Simulation summary

SnS2 (space group I4/mcm)
functional: hybrid DFT (HSE06)
volume: 22 Å³/atom

BiIn2SbTe6 (space group Pm)
functional: rVV10
volume: 34 Å³/atom